Computed values

compound & space group & functional & nearest neighbours (Mn–Se) [Å] & nearest neighbours (Sn–Se) [Å] & nearest neighbours (Ba–Se) [Å] \\
\hline
BaMnSnSe4 & Fdd2 & r²SCAN+rVV10 & 2.50 & 2.52 & 3.35 \\